| Compound | Space group | System | Method | Remark | Result |
|---|---|---|---|---|---|
| HfRh₂ | Pnma, no. 62 | - | r2SCAN | - | average interband dielectric loss factor ε″ over the 800–2500 nm band 46 |
| La₂YGa₂ | P4/mbm, no. 127 | - | r2SCAN | - | plasma energy 2.75 eV; Fermi velocity v_F (rms) 2.84 ×10⁵ m/s; ρ_0 × λ 19.9 ×10⁻¹⁶ Ω m²; plasma frequency along the direction where it is lowest 2.57 eV; maximum plasma frequency 3.08 eV; ρλ product along the best axis 16.2 ×10⁻¹⁶ Ω m² |
| Ba₂CuAu₃Ge₄ | P4̄m2, no. 115 | - | r2SCAN | - | stiffness coefficient c11 117 GPa; stiffness coefficient c12 44.9 GPa; stiffness coefficient c13 59.3 GPa; stiffness coefficient c33 108 GPa; stiffness coefficient c44 34.9 GPa; stiffness coefficient c66 26.9 GPa |
| MnRhIrO₆ | P3̄1c, no. 163 | - | r2SCAN+U | - | mean Bader charge on manganese atoms 1.83 e; mean Bader charge on rhodium atoms 1.64 e; mean Bader charge on iridium atoms 2.08 e; mean Bader charge on oxygen atoms -0.92 e |
| K₂TlCuF₆ | Fm3̄m, no. 225 | - | r2SCAN | - | magnitude of m_s(Cu) with SOC 0.73 μ_B |
| Y₄AgAl₁₂ | Im3̄m, no. 229 | - | r2SCAN | - | 4d orbital population per Y atom (occupied states) 2.5; normalized first moment of the occupied Y 4d projected density of states about E_F -2.46 eV; 4d orbital population per Ag atom (occupied states) 9.7; normalized first moment of the occupied Ag 4d projected density of states about E_F -6.33 eV; 3p orbital population per Al atom (occupied states) 2.1; normalized first moment of the occupied Al 3p projected density of states about E_F -3.41 eV |
| KNaHfS3 | C2/m | - | r2SCAN | - | m_e* (DOS) 1.8 mₑ; conduction-band effective DOS at 300 K 6.1e+19 cm^-3; gap to the next-higher conduction band 0.18 eV; effective mass of holes 1.1 mₑ; hole DOS mass m_dh 2.1 mₑ; VB effective density of states at 300 K 7.9e+19 cm^-3 |
| La₃RhIrPtSn₃ | P6̄, no. 174 | 119Sn Mössbauer spectroscopy | r2SCAN | - | Sn isomer shift δ (vs. CaSnO₃ or SnO₂) 1.80 mm/s; Sn quadrupole splitting 0.96 mm/s; principal component of the electric field gradient at the tin site -10.4 ×10²¹ V/m²; asymmetry parameter of the electric field gradient at Sn 0.81 |
| Ag₃ZrF₈ | Pm3̄m, no. 221 | - | r2SCAN | - | unscreened Drude plasma frequency ħω_p 0.90 eV; lowest plasmon energy ħω_pl 0.81 eV; spectral width of the transmission window above the plasmon 2.13 eV; fraction of incident sunlight absorbed by an opaque specimen 91 %; light transmittance τ_v of a 10 nm layer 98 %; average interband dielectric loss factor ε″ over the 800–2500 nm band 0.43 |
| Pu3TeCl7 | P3m1 | - | r2SCAN+rVV10 | - | 6d orbital population per Pu atom (occupied states) 1.8; 5f orbital population per Pu atom (occupied states) 5.3; VBM-referenced center of mass of the occupied Pu 5f partial DOS -0.59 eV; 5s orbital population per Te atom (occupied states) 1.6; VBM-referenced center of mass of the occupied Te 5s partial DOS -9.73 eV; 5p orbital population per Te atom (occupied states) 4.3 |
| ScGa₂ | P6/mmm, no. 191 | - | r2SCAN | - | principal component of the electric field gradient at the scandium site -1.78 ×10²¹ V/m²; asymmetry parameter of the electric field gradient at Sc 0.00; abs(C_Q) for Sc 9.47 MHz; max. NQR freq. (Sc) 2.03 MHz; principal component of the electric field gradient at the gallium site 3.93 ×10²¹ V/m²; asymmetry parameter of the electric field gradient at Ga 0.00 |
| Ca2Au7Al3 | P2/m | - | r2SCAN | metallic, and in good metals electrons carry most of the heat | electronic thermal conductivity from the Wiedemann–Franz law at 300 K 23 W/m·K; B/G 2.87; speed of longitudinal sound waves 3.71 km/s; shear sound velocity 1.81 km/s; average speed of sound 2.03 km/s; Debye temperature (Θ_D) 225 K; lower limit of lattice thermal conductivity 0.56 W/m·K |
| V₂IrN | R3̄m, no. 166 | - | r2SCAN | - | density of states at the Fermi level 0.51 per eV per atom |
| V₁₂GaSi₃ | Pmmm, no. 47 | - | r2SCAN | - | (ρλ)_max (worst transport axis) 13.4 ×10⁻¹⁶ Ω m²; spin polarization of the current -16 % |
| Cu₆GaAl₃ | P2₁/m, no. 11 | - | r2SCAN | - | 3p orbital population per Al atom (occupied states) 2.6; normalized first moment of the occupied Al 3p projected density of states about E_F -4.45 eV |
| Ta2CoRh5 | Pbam | - | r2SCAN | - | principal component of the electric field gradient at the tantalum site -1.40 ×10²¹ V/m²; asymmetry parameter of the electric field gradient at Ta 0.73; abs(C_Q) for Ta 107 MHz; max. NQR freq. (Ta) 21.6 MHz; principal component of the electric field gradient at the cobalt site -3.56 ×10²¹ V/m²; asymmetry parameter of the electric field gradient at Co 0.70 |